According to HSE06-D3(BJ)//r2SCAN+rVV10, the etch step *Hf + *OH + HF(g) + HF(g) → *Hf-F + HF(g) + H2O(g) (HF turning OH into H2O, with a second HF as the proton's relay) on hydroxylated (-111) facet of monoclinic HfO2 carrying 2.3 terminal OH per nm², 2.3 bridging OH per nm² and 2.3 H2O per nm² (1.31 nm² cell) (remark: not checked against measurements) has a reaction energy from the separated reactants to the separated products of -0.24 eV and an energy of the separated products relative to the separated reactants, at the most favourable site found of -0.45 eV.
According to HSE06-D3(BJ)//r2SCAN+rVV10, the reaction Mo(CO)6 → Mo(CO)5* + CO at a full inhibitor layer of 1,3-dimethylimidazol-2-ylidene (bound by IMe + H* → C5H9N2*; 0.7 per nm²) on amorphous SiO2 surface with an OH density of 4.1 nm⁻² (1.45 nm² cell) (remark: not checked against measurements; one patch of a glass that a learned potential made; the slab has a lower form) has a reaction energy from the separated reactants to the adsorbed products of -0.33 eV and a reaction energy from the separated reactants to the separated products of -0.10 eV.
According to r2SCAN+rVV10, the reaction [C5H4N]* + Mo(CO)6 → [C5H4N]Mo(CO)5* + CO at a full inhibitor layer of pyridine (bound by pyridine → C5H4N* + ½ H2; 4.6 per nm²) on bare Mo(110) slab (1.54 nm² cell) (remark: not checked against measurements) has a reaction energy from the separated reactants to the adsorbed products of 0.92 eV and a reaction energy from the separated reactants to the separated products of 1.67 eV.
According to optB88-vdW//rev-vdW-DF2, the fragmentation of surface-bound CHCHCHCCH into CHCHCCH and CH adsorbates on NiSi(010) (Ni and Si in the terminating layer, unit cell edges b < a < c) (remark: not checked against measurements) has a ΔE_r (each adsorbed species calculated separately) of -0.28 eV.
According to r2SCAN+rVV10, the etch step (*Si)2(*SiF)SiF + HF(g) → (*Si)(*SiF)SiF2 + *SiH (HF breaking the Si-Si back bond; doped with As; As in place of a subsurface Si, two bonds from the site) on fluorine-passivated Si(100)-2×1 surface with one fluorine atom on each dimer atom (1.18 nm² cell) (remark: not checked against measurements; a state is metallic, and so sensitive to the k-mesh; for very heavy doping, and the dopant's effect is uncertain by about 0.1 eV) has a ΔE_rxn from isolated reactants to product of -0.77 eV.
At the r2SCAN+rVV10//rev-vdW-DF2 level, the surface dissociation step CH3CH2CH2CH2* + * → CH3CH2CH2CH* + H* on Al/Ni-terminated NiAl(110) (remark: not checked against measurements) shows a ΔE_r (each adsorbed species calculated separately) of 0.18 eV.
At the rev-vdW-DF2 level, CCCHCHCCC(a) → CCHCHCC(a) + C2(a) on the ruthenium (0001) surface (remark: not checked against measurements) shows a ΔE_r (each adsorbed species calculated separately) of -0.08 eV.
At the rev-vdW-DF2 level, the reaction (Cp)* → CHCHCHCHCH* on Ni-terminated δ-Ni2Si(100) (axes b < a < c) (remark: not checked against measurements) shows a ΔE_r (each adsorbed species calculated separately) of 0.86 eV.
At the r2SCAN+rVV10 level, the reaction Ru(tmm)(CO)3 → Ru(tmm)(CO)2* + CO* (Ru(tmm)(CO)3 = tricarbonyl(trimethylenemethane)ruthenium) at a full inhibitor layer of bis(dimethylamino)dimethylsilane (bound by SiMe2(NMe2)2 → SiC4H12N* + C2H6N*; 1.1 per nm²) on TiN(100) (clean surface) (1.78 nm² cell) (remark: not checked against measurements) shows a reaction energy from the separated reactants to the adsorbed products of 0.27 eV.
According to rev-vdW-DF2//r2SCAN+rVV10, the reaction O-H* + Ru(EtCp)2 → O-Ru(EtCp)* + EtCpH (Ru(EtCp)2 = bis(ethylcyclopentadienyl)ruthenium) at a full inhibitor layer of butanethiol (bound by BuSH + OH* → C4H9S* + H2O; 3.0 per nm²) on hydroxylated m-ZrO2(-111) surface (4.5 bridging OH/nm²) (1.33 nm² cell) (remark: not checked against measurements; other bonds change too) has a reaction energy from the separated reactants to the adsorbed products of 0.59 eV and a reaction energy from the separated reactants to the separated products of 1.39 eV.
According to rev-vdW-DF2, the reaction AlFI2* → AlI2* + F* on Al/Ir-terminated IrAl(110) (remark: this method puts whole depositions too far uphill) has a ΔE_r (each adsorbed species calculated separately) of 1.37 eV.
At the rev-vdW-DF2//r2SCAN+rVV10 level, the reaction O-H* + AlMe2(OiPr) → O-AlMe2* + iPrOH (AlMe2(OiPr) = isopropoxodimethylaluminium) at a full inhibitor layer of acetylacetone (enol) (bound by Hacac + OH* → C5H7O2* + H2O; 3.6 per nm²), less one molecule per cell, on amorphous Al2O3 surface with an OH density of 7.2 nm⁻² (1.11 nm² cell) (remark: not checked against measurements; one patch of a glass that a learned potential made; the slab has a lower form) shows a reaction energy from the separated reactants to the separated products of -0.73 eV.
According to r2SCAN+rVV10//rev-vdW-DF2, the reaction B2* → 2 B* on Al-terminated γ-TiAl(110) (remark: not checked against measurements; the slab's lower magnetic state isn't used) has a ΔE_r (each adsorbed species calculated separately) of 0.86 eV.
According to rev-vdW-DF2//r2SCAN+rVV10, the reaction TiCl3* → TiCl2* + Cl* (further dissociation; following TiCl4 → TiCl3* + Cl*; the grafted Ti is bonded to three Ir of the surface) on uncovered Ir(111) surface (1.02 nm² cell) (remark: not checked against measurements) has a reaction energy of 0.26 eV and a reaction energy to the product, at the best site found of 0.21 eV.
At the rev-vdW-DF2 level, the reaction Co(PF3)2* → Co(PF3)* + PF3* on Co/Si-terminated CoSi(100) (remark: this method puts whole depositions too far uphill; a bond is so stretched that an adsorbate may be little more than its pieces) shows a ΔE_r (each adsorbed species calculated separately) of -0.04 eV.
At the r2SCAN+rVV10//rev-vdW-DF2 level, the surface reaction CHCHCHCHCH* + O* ⟶ CHCHCHCHC* + OH* on the W(110) slab (remark: not checked against measurements) shows a ΔE_r (each adsorbed species calculated separately) of 0.73 eV.